{"formula": "diffusion of the Ti self-interstitial along the (101) twin boundary in C54 TiSi2", "case": "with a the shortest axis and c the longest", "xc": "RPBE", "remark": "not checked against measurements", "point-defect segregation energy from bulk TiSi2 (negative if exothermic) [eV]": 0.20}